c-BAs(110), 11.8 Å thick; DFT-r2SCAN; mean distance to the nearest neighbour 2.045 Å; distance between the film's outermost nuclei 10.50 Å; shortest distance between two atoms 2.001 Å
hexagonal EuCdSn(10-10) (P6₃mc, No. 186), 12.7 Å thick; DFT-PBEsol; mean distance to the nearest neighbour 3.030 Å; distance between the film's outermost nuclei 11.51 Å; shortest distance between two atoms 2.876 Å
tetragonal NbNiSi(100) (P4/nmm, No. 129), 3.5 Å thick; DFT-r2SCAN; mean distance to the nearest neighbour 2.348 Å; distance between the film's outermost nuclei 2.138 Å; shortest distance between two atoms 2.232 Å
Cd3O2Cl2 (P21/c), (001) surface, 11.9 Å film; DFT-r2SCAN; mean distance to the nearest neighbour 2.271 Å; distance between the film's outermost nuclei 11.68 Å; shortest distance between two atoms 2.045 Å
tetragonal ThPt₂(100) (I4/mmm, No. 139), 4.1 Å thick; DFT-r2SCAN; mean distance to the nearest neighbour 2.829 Å; distance between the film's outermost nuclei 2.413 Å; shortest distance between two atoms 2.826 Å
ThCr2Si2-type BaRu₂As₂(101), 7.8 Å thick; DFT-r2SCAN; mean distance to the nearest neighbour 2.602 Å; distance between the film's outermost nuclei 6.687 Å; shortest distance between two atoms 2.376 Å
tetragonal CaPdPtGe₂(100) (I-4m2, No. 119), 4.3 Å thick; DFT-r2SCAN; mean distance to the nearest neighbour 2.518 Å; distance between the film's outermost nuclei 3.235 Å; shortest distance between two atoms 2.432 Å
hexagonal Ni₃GeSi(11-20) (P-6m2, No. 187), 11.4 Å thick; DFT-r2SCAN; mean distance to the nearest neighbour 2.316 Å; distance between the film's outermost nuclei 9.806 Å; shortest distance between two atoms 2.165 Å
orthorhombic V₃WRu₂(010) (Cmmm, No. 65), 6.4 Å thick; DFT-r2SCAN; mean distance to the nearest neighbour 2.543 Å; distance between the film's outermost nuclei 4.179 Å; shortest distance between two atoms 2.518 Å
monoclinic TiNbSi₄(110) (C2/m, No. 12), 10.2 Å thick; DFT-r2SCAN; mean distance to the nearest neighbour 2.468 Å; distance between the film's outermost nuclei 9.074 Å; shortest distance between two atoms 2.354 Å
monoclinic PbSn₅Se₆(010) (C2/m, No. 12), 19.0 Å thick; DFT-r2SCAN; mean distance to the nearest neighbour 2.865 Å; distance between the film's outermost nuclei 17.10 Å; shortest distance between two atoms 2.757 Å
InAl5As6 (C2), (100) surface, 18.3 Å film; DFT-r2SCAN; mean distance to the nearest neighbour 2.458 Å; distance between the film's outermost nuclei 16.98 Å; shortest distance between two atoms 2.418 Å
Y3CuAl5, (10-10) film, about 12 Å thick (on the ordered crystal's own axes), with Lu for the outermost Y; DFT-PBEsol; mean distance to the nearest neighbour 2.725 Å; height between the outermost atoms 10.55 Å; distance from a replaced site to the nearest atom of the rest of the film 2.705 Å
Y8Ag2Ga (C2/m), (110) surface, 9.8 Å film; DFT-r2SCAN; mean distance to the nearest neighbour 2.921 Å; distance between the film's outermost nuclei 9.100 Å; shortest distance between two atoms 2.859 Å
tetragonal LaYAl₂(110) (P4/mmm, No. 123), 5.2 Å thick; DFT-r2SCAN; mean distance to the nearest neighbour 3.138 Å; distance between the film's outermost nuclei 3.371 Å; shortest distance between two atoms 3.084 Å
monoclinic Li₂NiO₃(010) (C2/m, No. 12), 4.2 Å thick; DFT-PBEsol; mean distance to the nearest neighbour 1.831 Å; distance between the film's outermost nuclei 3.038 Å; shortest distance between two atoms 1.707 Å
monoclinic La₂PdNiCu(010) (P2₁/m, No. 11), 4.1 Å thick; DFT-r2SCAN; mean distance to the nearest neighbour 2.506 Å; distance between the film's outermost nuclei 2.518 Å; shortest distance between two atoms 2.274 Å
hexagonal RhNiP(10-10) (P-62m, No. 189), 20.4 Å thick; DFT-r2SCAN; mean distance to the nearest neighbour 2.257 Å; distance between the film's outermost nuclei 19.05 Å; shortest distance between two atoms 2.193 Å
tetragonal Sc₂PtSn(110) (P4/mmm, No. 123), 9.3 Å thick; DFT-r2SCAN; mean distance to the nearest neighbour 2.835 Å; distance between the film's outermost nuclei 7.356 Å; shortest distance between two atoms 2.623 Å
monoclinic BaSr₄Ca₈(100) (C2/m, No. 12), 12.6 Å thick; DFT-PBEsol; mean distance to the nearest neighbour 3.824 Å; distance between the film's outermost nuclei 12.08 Å; shortest distance between two atoms 3.690 Å
Sc2RuZn2 (I4/mmm), (101) surface, 9.4 Å film; DFT-r2SCAN; mean distance to the nearest neighbour 2.613 Å; distance between the film's outermost nuclei 8.890 Å; shortest distance between two atoms 2.490 Å
tetragonal NbCoSi(001) (P4/nmm, No. 129), 12.3 Å thick; DFT-r2SCAN; mean distance to the nearest neighbour 2.419 Å; distance between the film's outermost nuclei 9.991 Å; shortest distance between two atoms 2.309 Å
tetragonal Sr₂Cu(101) (I4/mmm, No. 139), 11.0 Å thick; DFT-r2SCAN; mean distance to the nearest neighbour 2.886 Å; distance between the film's outermost nuclei 9.317 Å; shortest distance between two atoms 2.527 Å
ZrNb2Te6 (C2/m), sheet, 1 layer; r2SCAN+D3(BJ) (remark: doubtful: the cells may differ in a second way, such as a distortion that only some of them made, so their differences needn't come from the stated change); mean distance to the nearest neighbour 2.818 Å